DFT results

Q: What does HISS + transition-state theory with a kT/h prefactor give for an O dangling bond on an O with a single Si neighbor near the interface of amorphous SiO$_2$ on single-layer MoS$_2$ (1.1 Å into the amorphous SiO2 from interface 2, total charge 0, reaction: O-H + H′2 → O-H′ + HH′) (remark: one path at one site in one model; the same calculation in HSE06 missed its lab check)?
A: The log10 of the zero-point-corrected forward rate per second (at 125 °C) is -28.0, the log10 of the zero-point-corrected forward rate per second (at 400 °C) is -11.1, the log10 of the zero-point-corrected reverse rate per second (at 125 °C) is -27.5 and the log10 of the zero-point-corrected reverse rate per second (at 400 °C) is -10.7.

Task: estimate the HISS + transition-state theory with a kT/h prefactor result for a Si dangling bond (backed by three O) near the interface of SiO2 on Si(001) under 1.5% biaxial compression (3.6 Å into the amorphous SiO2 from interface 2, total charge 0, reaction: Si• + H2 → Si-H + H) (remark: one path at one site in one model; an end point may not be fully relaxed; the same calculation in HSE06 missed its lab check).
Answer: log10 of the zero-point-corrected forward rate per second (at 125 °C) 8.3, log10 of the zero-point-corrected forward rate per second (at 400 °C) 10.4, log10 of the zero-point-corrected reverse rate per second (at 125 °C) 10.4 and log10 of the zero-point-corrected reverse rate per second (at 400 °C) 11.6

Q: What does r2SCAN+rVV10 + transition-state theory with a kT/h prefactor give for a vacant oxygen site near the boundary between the HfO$_2$ overlayer and gallium-terminated GaAs(001) (0.1 Å into the GaAs from interface 1, the upper cation-terminated (001) face of GaAs against HfO2, total charge 0, reaction: the O vacancy + H2 → 2 H on its cations) (remark: one path at one site in one model; not checked against measurements)?
A: The log10 of the zero-point-corrected forward rate per second (at 125 °C) is -4.8 and the log10 of the zero-point-corrected forward rate per second (at 400 °C) is 2.7.

Task: estimate the r2SCAN + transition-state theory with a kT/h prefactor result for a near-interface oxygen vacancy at the Al$_2$O$_3$/In$_{0.5}$Ga$_{0.5}$As(001) interface with cation termination (2.0 Å into the amorphous Al2O3 from interface 1, the upper cation-terminated (001) face of In0.5Ga0.5As against Al2O3, total charge 0, reaction: the O vacancy + H2 → 2 H on its cations) (remark: one path at one site in one model; not checked against measurements).
Answer: log10 of the zero-point-corrected forward rate per second (at 125 °C) 4.2, log10 of the zero-point-corrected forward rate per second (at 400 °C) 8.0, log10 of the zero-point-corrected reverse rate per second (at 125 °C) -9.2 and log10 of the zero-point-corrected reverse rate per second (at 400 °C) 0.1